WC predicts that Sr3Cu2AgZn3 (space group P-62c) (remark: doubtful: it includes the strain energy of another functional's geometry) has an E_mix (ref. SrAgZn and SrCuZn, both P-62m) of 4.594 meV per atom.